Computed values

Crystal	Case	Theory	Remark	Thermochemical reaction threshold ΔE(0 K) [eV]
electron-impact fragmentation of SiCl3I gas into the cation SiCl3⁺ and the atomic anion I⁻	-	B2GP-PLYP-D3(BJ)//ωB97X-D3(BJ)	not checked against measurements	7.99
the gas-phase dissociative electron attachment e⁻ + Ru(CO)4(OH2) → Ru(CO)4⁻ + H2O	-	ωB97M-V//ωB97X-D3(BJ)	not checked against measurements	-1.38
the gas-phase dissociative ionization e⁻ + InMeEt → InEt + CH3⁺ + 2 e⁻	-	ωB97M-V//ωB97X-D3(BJ)	not checked against measurements	10.91
ionizing electron–BCl(NH2)2 collision in the gas phase that yields the BCl(NH2) cation, a neutral NH2 fragment and 2 free electrons	-	ωB97M-V//ωB97X-D3(BJ)	not checked against measurements	12.27
gas-phase ion-pair formation e⁻ + tBuSH → CH3C(CH2)(CH3)SH⁺ (rearranged) + H⁻ + e⁻	parent molecule: tert-butanethiol	PBE0-D3(BJ)//ωB97X-D3(BJ)	not checked against measurements	9.67
ionizing electron–TaF(NH2) collision in the gas phase that yields the TaF cation, a neutral NH2 fragment and 2 free electrons	-	CCSD(T)//ωB97X-D3(BJ)	not checked against measurements; a ground state's spin is unsure	12.13
gas-phase dissociative electron attachment e⁻ + AlH(NEtMe) → Al(NEtMe) + H⁻	-	ωB97M-V//ωB97X-D3(BJ)	not checked against measurements	0.85
gas-phase dissociative electron attachment e⁻ + Ta(NtBu)(OH) → Ta(OH) + NtBu⁻	-	PBE0-D3(BJ)//ωB97X-D3(BJ)	not checked against measurements	5.88
the gas-phase dissociative ionization e⁻ + ScHEt2 → ScEt2 + H⁺ + 2 e⁻	-	PBE0-D3(BJ)//ωB97X-D3(BJ)	not checked against measurements	16.72
the gas-phase dissociative electron attachment e⁻ + Mo(EtCp)2H → Mo(EtCp)H + EtCp⁻	-	B2GP-PLYP-D3(BJ)//ωB97X-D3(BJ)	not checked against measurements; a ground state's spin is unsure	3.56
electron-impact fragmentation of HfBr3 gas into the cation HfBr2⁺ and the atomic anion Br⁻	-	PBE0-D3(BJ)//ωB97X-D3(BJ)	not checked against measurements	8.59
the gas-phase ion-pair formation e⁻ + ZrCl2(NH2)2 → ZrCl(NH2)2⁺ + Cl⁻ + e⁻	-	PBE0-D3(BJ)//ωB97X-D3(BJ)	not checked against measurements	7.93
gas-phase dissociative electron attachment e⁻ + MoCl4(PMe3) → MoCl4⁻ + PMe3	-	PBE0-D3(BJ)//ωB97X-D3(BJ)	not checked against measurements	-1.17
the gas-phase ion-pair formation e⁻ + Ir(NMe2) → Ir⁻ + NMe2⁺ + e⁻	-	CCSD(T)//ωB97X-D3(BJ)	not checked against measurements; a ground state's spin is unsure; the ion is taken intact, though it has a lower isomer	10.18
dissociative (e,2e) reaction of gas-phase HfH4 leading to neutral HfH3 and the H⁺ ion	-	r²SCAN-D4//ωB97X-D3(BJ)	not checked against measurements	16.87
gas-phase dissociative ionization e⁻ + SnCl2(OtBu) → SnCl2⁺ + OtBu + 2 e⁻	-	ωB97M-V//ωB97X-D3(BJ)	not checked against measurements	11.35